{"compound": "Rb₂Al₂O(PO₄)₂", "space_group": "P1̄", "method": "r2SCAN meta-GGA", "effective hole mass 8° away from the [11̄0] direction [mₑ]": 6.8, "effective hole mass 23° away from the [111̄] direction [mₑ]": 8.8, "effective hole mass along a direction tilted 19° from the normal to the a–b plane [mₑ]": 23}